Calculated properties

| Crystal | Space group | Method | Theoretical energy gap [eV] |
|---|---|---|---|
| KGeP | R3m, #160 | r2SCAN50 | 3.38 |